Simulation summary

- amorphous HfO2 with 6.7 OH/nm², reaction O-H* + HfCp(OMe)3 → O-Hf(C5H5)(OMe)2* + MeOH (HfCp(OMe)3 = (cyclopentadienyl)trimethoxohafnium) at a full inhibitor layer of (dimethylamino)trimethylsilane (bound by SiMe3(NMe2) + H* → SiC3H9* + C2H7N; 2.5 per nm²), 1.19 nm² cell, gas at 10 Pa: transition-state theory on ωB97M-V//r²SCAN+rVV10 (remark: not checked against measurements; one patch of a glass that a learned potential made; with estimated vibrations) log10 of the net rate per site in s⁻¹, ignoring competing reactions (150 °C) -7.6, log10 of the net rate per site in s⁻¹, ignoring competing reactions (250 °C) -7.5, log10 of the net rate per site in s⁻¹, ignoring competing reactions (350 °C) -7.5
- amorphous SiO2 with 4.1 OH/nm², hydridodimethylaluminium adsorbed, 1.45 nm² cell, gas at 10 Pa: transition-state theory on rev-vdW-DF2//r²SCAN+rVV10 (remark: not checked against measurements; one patch of a glass that a learned potential made; the slab has a lower form) log10 of the equilibrium fractional coverage by the intact molecule, ignoring reactions (250 °C) -3.0
- clean TiN (100) facet, reaction RuCpEt(CO)2 → Ru(C5H5)Et(CO)* + CO* (RuCpEt(CO)2 = dicarbonyl(cyclopentadienyl)(ethyl)ruthenium) at a full inhibitor layer of bis(dimethylamino)dimethylsilane (bound by SiMe2(NMe2)2 → SiC4H12N* + C2H6N*; 1.1 per nm²), 1.78 nm² cell, gas at 10 Pa: transition-state theory on rev-vdW-DF2//r²SCAN+rVV10 (remark: not checked against measurements; from a constrained structure, not a true saddle; its electronic state is in doubt; with estimated vibrations) log10 of the rate constant of the reaction from the adsorbed state in s⁻¹ (250 °C) -1.4